Computed values

| Formula | Symmetry | Case | Theory | Remark | Result |
|---|---|---|---|---|---|
| BaCa₂As₂ | Cmc2₁ | - | DFT (PBEsol) | - | directional harmonic mean hole mass ⟨1/m_h*⟩⁻¹ 0.359 mₑ; Voigt–Reuss–Hill shear modulus 21.01 GPa; Young's modulus (Voigt–Reuss–Hill average) 53.45 GPa |
| In4BrClI2 | Cm | - | LAK | doubtful: it includes the strain energy of another functional's geometry | E_f -0.88 eV/atom |
| Ga₃Al₂As₃P₂ | Cm | - | PBE+D3(BJ) | - | E_f -0.39 eV/atom |
| NaAsF6 | Fm-3m | (001) surface, 12.1 Å film | hybrid DFT (HSE06) | - | calculated direct band gap 7.546 eV |
| TiNbSi₄ | Amm2 | Ti_Si× defect (site 3 of 4), 30-atom host supercell, chemical potentials taken from the elemental phases | SevenNet-l3i5 (machine-learned potential) | - | ΔE_f 0.26 eV |
| TiSiGe | C2/m | (100) surface, 20.6 Å film | DFT (LDA) | - | D(E) averaged from about 0.2 eV below to about 0.2 eV above E_F 0.332 states/eV per atom |
| SnSiC2 | I-42d | - | PET-OMat-S (machine-learned potential) | without LO-TO splitting | highest-frequency Γ mode without LO–TO splitting 781 cm-1 |
| WC-type niobium mononitride (112̄0) surface | - | 10.3 Å thick film | DFT (PBEsol) | - | average nearest-neighbour interatomic distance 2.149 Å; slab thickness between the outermost nuclei 8.602 Å; smallest interatomic separation 2.040 Å |
| In₄Te₂SeS | Pm | - | PBE+D3(BJ) | - | directional harmonic mean hole mass ⟨1/m_h*⟩⁻¹ 0.130 mₑ |
| HfWN2 | P-6m2 | neutral Hf vacancy, 36-atom cell | BLYP | - | D(E) averaged from about 0.4 eV below to about 0.4 eV above E_F 0.218 states/eV per atom |
| Ba₂ZrPbO₆ | Fm3̄m | Ca_Ba defect, 1/8 substitution | HSE06@PBE | - | calculated largest E_g near the Fermi energy 4.110 eV; calculated ε(lowest unoccupied) − ε(highest occupied) 4.110 eV |
| Hf₂TaNbC₄ | P2/m | v_Ta× defect, 32-atom host supercell, chemical potentials taken from the elemental phases | DFT (PBEsol) | - | ΔE_f 6.86 eV |
| β-lead monoxide | Pbcm | Ga_Pb defect, 1/16 substitution | rVV10 | - | substitutional energy 0.39 eV |
| Mg₄SnSi₃N₈ | C2 | Ge_Si defect (site 2 of 2), 1/6 substitution | MACE-MPA-0+D3(BJ) (machine-learned potential) | - | substitutional energy 2.16 eV |
| InGaAl₂O₆ | Cm | v_O× defect (site 2 of 6), 30-atom host supercell, chemical potentials taken from the elemental phases | DFT (r2SCAN) | doubtful: it includes the strain energy of another functional's geometry | ΔE_f 6.81 eV |
| Hf₃ZrN₄ | R3̄m | - | DFT (PBE) | - | unit-cell parameter a 3.218 Å; unit-cell parameter c 31.64 Å; crystallographic density D_x 11.99 g/cm³; average nearest-neighbour interatomic distance 2.265 Å; smallest interatomic separation 2.246 Å |
| L12 ScIr3 | Pm-3m | (111) surface, 11.2 Å film | PET-MAD-S 1.6 (machine-learned potential) | - | surface energy σ 2.26 J/m2 |
| L12 Ni₃Fe (111) surface | - | 8.1 Å thick film | WC | - | magnetic moment per atom 1.17 Bohr magnetons per atom |
| K₄NaCl₅ (112̄0) surface | R3̄m | 6.6 Å thick film | PET-OMAD-S (machine-learned potential) | - | surface energy σ 0.27 J/m2 |
| FeSe | - | (10-10) film, about 10 Å thick, with S for the outermost Se | DFT (PBE) | - | D(E) averaged from about 0.2 eV below to about 0.2 eV above E_F 1.130 states/eV per atom; near-E_F spin polarization -36.86 %; maximum local spin moment 2.370 Bohr magnetons |
| Ga3Al2As5 | Cm | Fe substituting for Ga (site 1 of 3), 1 in 9 | DFT (r2SCAN) | - | cell spin magnetic moment 5 Bohr magnetons; maximum local spin moment 3.601 Bohr magnetons |
| SnGeO₄ | C2 | - | SevenNet-0 (machine-learned potential) | - | mean atomic volume 20.8 Å3/atom |
| lanthanum monoselenide | - | (110) surface slab, thickness ≈ 8 Å, Lu substituted for the outermost La | DFT (PBEsol) | - | D(E) averaged from about 0.2 eV below to about 0.2 eV above E_F 0.659 states/eV per atom |
| CdZn₄S₃Te₂ | R3m | - | DFT (PBE) | - | incompressibility 52 GPa |
| RbAuIBr₂ | P1̄ | - | DFT (PBEsol) | - | incompressibility 14 GPa |
| LuYPCl (112̄0) surface | R3m | 3.9 Å thick film | DFT (PBEsol) | - | surface energy σ 1.11 J/m2 |
| ZrTiSe2Te2 | - | neutral Te vacancy (next to 2 Ti and 1 Zr) in a sheet, 36-atom cell, from the pure elements | DFT (PBE) | - | ΔE_f 1.33 eV |
| bcc tungsten | - | Hᵢ× defect, 32-atom host supercell, chemical potentials taken from the elemental phases | revTPSS | doubtful: it includes the strain energy of another functional's geometry | ΔE_f 0.95 eV |
| Al₄In₂As₅P | Cm | - | DFT (PBE) | - | Voigt–Reuss–Hill shear modulus 35.60 GPa; Young's modulus (Voigt–Reuss–Hill average) 89.83 GPa; highest Γ-point phonon frequency of the simulation cell 402.9 cm-1; alloy formation enthalpy from the Cm parent compounds In₆As₅P and Al₆As₅P 6.483 meV per atom; Poisson's ratio (Hill) 0.262; calculated Vickers hardness (empirical relation) 5.376 GPa |
| IrCu₃Al₈ | C222 | - | DFT (PBE) | - | D(E) averaged from about 0.4 eV below to about 0.4 eV above E_F 0.379 states/eV per atom |
| In₅P₂As₃ | Imm2 | - | DFT (PBEsol) | - | E_f -0.19 eV/atom |
| tetradymite-type Sb₂SeTe₂ | R3̄m | free-standing 2D crystal, layer count 2 | r2SCAN+D4 | - | electron affinity χ 4.32 eV |